Compound & Symmetry & System & Method & Result \\
\hline
Tl2BaSn2Te4 & No. 12 & +3% uniaxial strain along [010] & r2SCAN+rVV10 & elastic strain energy 3.889 meV per atom; axial stress under uniaxial loading (tensile positive) 1.135 GPa \\
CsInBr3 & No. 44 & -1.5% biaxial strain in the (001) plane & r2SCAN meta-GGA & elastic strain energy 1.326 meV per atom; average in-plane stress (tensile positive) -0.327 GPa \\